Calculated properties

amorphous Al2O3 with 7.2 OH per nm², reaction O-H* + AlMe3 → O-AlMe2* + CH4 (AlMe3 = trimethylaluminium) at a full inhibitor layer of aniline (bound by aniline + OH* → C6H6N* + H2O; 4.5 per nm²), 1.11 nm² cell, gas at 10 Pa | transition-state theory on rev-vdW-DF2//r2SCAN+rVV10 (remark: not checked against measurements; one patch of a glass that a learned potential made; the slab has a lower form; with estimated vibrations) | k_B T² d ln k/dT for the reaction from the adsorbed state at 250 °C 1.15 eV | log10 of the rate constant from the adsorbed state in s⁻¹ at 250 °C 2.0 | decadic logarithm of the reverse reaction rate constant, k in s⁻¹, at 250 °C -1.0 | base-10 logarithm of the reactive sticking coefficient, 250 °C -15.8
amorphous SiO2 with 4.1 OH per nm², reaction C4H12NSi* + NH3 → C4H14N2Si + H* at a full inhibitor layer of bis(dimethylamino)dimethylsilane (bound by SiMe2(NMe2)2 + H* → SiC4H12N* + C2H7N; 2.1 per nm²), 1.45 nm² cell, gas at 10 Pa | transition-state theory on ωB97M-V//r2SCAN+rVV10 (remark: r2SCAN+rVV10 missed its lab check on layers' densities and losses; one patch of a glass that a learned potential made; the slab has a lower form) | k_B T² d ln k/dT for the reaction from the adsorbed state at 250 °C 1.18 eV | log10 of the rate constant from the adsorbed state in s⁻¹ at 250 °C -0.4 | decadic logarithm of the reverse reaction rate constant, k in s⁻¹, at 250 °C 5.3 | k_B T² d ln k_des/dT for the gaseous product at 250 °C 0.94 eV | base-10 logarithm of the product desorption rate constant in s⁻¹ at 250 °C 9.6 | base-10 logarithm of the reactive sticking coefficient, 250 °C -13.8
amorphous Si3N4 with 4.3 NH2 and 4.3 NH per nm², reaction N-H* + HfCp(NMe2)3 → N-Hf(C5H5)(NMe2)2* + HNMe2 (HfCp(NMe2)3 = (cyclopentadienyl)tris(dimethylamido)hafnium) at a full inhibitor layer of acetylacetone (enol) (bound by Hacac + NH2* → C5H7O2* + NH3; 3.4 per nm²), less one molecule per cell,, 1.16 nm² cell, gas at 10 Pa | transition-state theory on optB88-vdW//r2SCAN+rVV10 (remark: not checked against measurements; from a constrained structure, not a true saddle; its edge-sharing tetrahedra may be unusually reactive; one patch of a glass that a learned potential made; the slab has a lower form; with estimated vibrations) | k_B T² d ln k/dT for the reaction from the adsorbed state at 250 °C 2.18 eV | log10 of the rate constant from the adsorbed state in s⁻¹ at 250 °C -10.0 | base-10 logarithm of the reactive sticking coefficient, 250 °C -19.0
bare Ru(0001), reaction [C4H10O3P]H* + Hf(NMe2)4 → [C4H10O3P]Hf(NMe2)3* + HNMe2 (Hf(NMe2)4 = tetrakis(dimethylamido)hafnium) at a full inhibitor layer of butylphosphonic acid (bound by BuPO3H2 → PC4H10O3* + ½ H2; 5.7 per nm²), 1.57 nm² cell, gas at 10 Pa | transition-state theory on r2SCAN+rVV10 (remark: not checked against measurements; a lower path may exist; from a constrained structure, not a true saddle; the reference layer relaxed to a lower form; with estimated vibrations) | k_B T² d ln k/dT for the reaction from the adsorbed state at 250 °C 5.53 eV | log10 of the prefactor of the reaction from the adsorbed state in s⁻¹ at 250 °C 8.6 | log10 of the rate constant from the adsorbed state in s⁻¹ at 250 °C -44.7 | base-10 logarithm of the reactive sticking coefficient, 250 °C -57.3
TiN(111) terminated by a full O overlayer where the next N plane would sit, with one H per three O, reaction Mo(CO)6 → Mo(CO)5* + CO, 10 Pa gas pressure, 0.93 nm² cell | transition-state theory on rev-vdW-DF2//r2SCAN+rVV10 (remark: this method missed its lab check on sticking probabilities; the saddle may be that of another motion) | k_B T² d ln k/dT for the reaction from the adsorbed state at 250 °C 1.35 eV | log10 of the rate constant from the adsorbed state in s⁻¹ at 250 °C 0.2 | decadic logarithm of the reverse reaction rate constant, k in s⁻¹, at 250 °C 5.3 | base-10 logarithm of the reactive sticking coefficient, 250 °C -13.4
W (110), bare, reaction Ta(NtBu)(NMe2)3 → C10H26N4Ta* + H* (by C-H scission; Ta(NtBu)(NMe2)3 = (tert-butylimido)tris(dimethylamido)tantalum) at a full inhibitor layer of (dimethylamino)trimethylsilane (bound by SiMe3(NMe2) → SiC5H14N* + ½ H2; 2.0 per nm²), 10 Pa gas pressure, 1.48 nm² cell | transition-state theory on r2SCAN+rVV10 (remark: not checked against measurements; the inhibitors move aside, over an unknown barrier; with estimated vibrations) | k_B T² d ln k/dT for the reaction from the adsorbed state at 250 °C 1.13 eV | log10 of the prefactor of the reaction from the adsorbed state in s⁻¹ at 250 °C 9.1 | log10 of the rate constant from the adsorbed state in s⁻¹ at 250 °C -1.8 | decadic logarithm of the reverse reaction rate constant, k in s⁻¹, at 250 °C 2.0 | base-10 logarithm of the reactive sticking coefficient, 250 °C -15.6
amorphous HfO2 with 6.7 OH per 100 Å² of surface, reaction O-H* + Hf(NMe2)4 → O-Hf(NMe2)3* + HNMe2 (Hf(NMe2)4 = tetrakis(dimethylamido)hafnium) at a full inhibitor layer of trimethoxy(phenyl)silane (bound by SiPh(OMe)3 + H* → SiC8H11O2* + CH4O; 2.5 per nm²), less one molecule per cell,, 10 Pa gas pressure, 1.19 nm² cell | transition-state theory on rev-vdW-DF2//r2SCAN+rVV10 (remark: not checked against measurements; a higher saddle may lie on the way; a surface atom is drawn up, over an unknown barrier; an unconfirmed saddle; one patch of a glass that a learned potential made; the reference layer relaxed to a lower form; with estimated vibrations) | k_B T² d ln k/dT for the reaction from the adsorbed state at 250 °C 0.93 eV | log10 of the rate constant from the adsorbed state in s⁻¹ at 250 °C 1.4 | decadic logarithm of the reverse reaction rate constant, k in s⁻¹, at 250 °C 9.1 | base-10 logarithm of the reactive sticking coefficient, 250 °C -10.9